First-principles data

GGA-PBEsol gives Ba6In2ON in Fm-3m, #225 (remark: doubtful: the cell and its end members may not have kept one structure) an enthalpy of mixing ΔH_mix from the Pm-3m end members Ba3InO and Ba3InN of -20.93 meV per atom.